First-principles data

[HISS] Ru4Bi7Pb (space group Cm): DOS near EF (about ±0.4 eV) = 0.283 states/eV per atom
[DFT (r2SCAN)] Ca2PdAl3 (space group R-3m), Ga substituting for Al, 1 in 12: DOS near EF (about ±0.4 eV) = 0.440 states/eV per atom